Computed values

Formula, Symmetry, System, Functional, Average nearest-neighbor distance ⟨dNN⟩ [Å], Shortest bond length from Pd to its first coordination sphere [Å], d_max from Pd to its first coordination shell [Å]
tetragonal TaPd, "P4/nmm, tetragonal", "(001) biaxial strain, ε∥ = +3%, ε⊥ = 0", r2SCAN, 2.753, 2.753, 3.390